[PBEsol] Y-doped anatase TiO2 with 2 Y substituting for Ti and 1 oxygen vacancy per 16 formula units, most stable configuration found, cell and ions fully relaxed, P1 symmetry, ideal anatase axes (a ≤ b), single-domain response at fixed strain, T = 0 K (remark: the same calculation in r2SCAN+rVV10 missed its lab check; the anatase cell is probably only metastable; functionals disagree on whether it's polar; the cell is polar, so this may be a frozen ferroelectric's response): average static dielectric constant = 42.6, static relative permittivity along the a axis = 54.4, static permittivity ε_b = 46.6, c-axis static κ = 26.8
[PBEsol] P21/c monoclinic phase of HfO2 with La dopants at 6.25% of cation sites and charge-neutralizing O vacancies at 1.56% of sites, in-plane cell vectors of the polar phase's (111) plane scaled by +1% biaxial strain, own orientation of lowest energy, one special quasi-random Hf30La2O63 cell (remark: not checked against measurements): mean static dielectric constant at fixed strain = 19.9, static ε_zz at fixed strain, z along the film normal, the long axis at about 55° and the twofold axis at about 55° to z, and z within the obtuse angle = 21.1, ⟨ε_∞⟩ = 5.12, smallest eigenvalue of the static ε_r tensor at zero strain change = 17.2, median principal value of the static relative permittivity tensor, constant strain = 20.7, maximum principal static dielectric constant, strain-clamped = 21.8